Q: What does rev-vdW-DF2 give for the reaction Al(CH3)2Cl* → Al(CH3)Cl* + CH3* on Al-terminated RuAl(100) precovered with 1.9 dmbd per nm² (1.61 nm² cell, dmbd: 2,3-dimethylbutadiene)?
A: The d(Al–C) at the transition state for the bond being cleaved is 3.64 angstrom, the abs(ν_imag) at the TS, rigid slab is 129 cm^-1, the q_ads(TS), net Bader charge is -0.42 e and the zero-point energy contribution to the forward activation barrier is -0.05 eV.

Task: estimate the rev-vdW-DF2 result for the reaction AlCpCl2* → AlCl2* + (Cp)* on Al-terminated NiAl(100).
Answer: d(Al–C) at the transition state for the bond being cleaved 2.73 angstrom, abs(ν_imag) at the TS, rigid slab 79 cm^-1, q_ads(TS), net Bader charge -2.76 e and zero-point energy contribution to the forward activation barrier 0.01 eV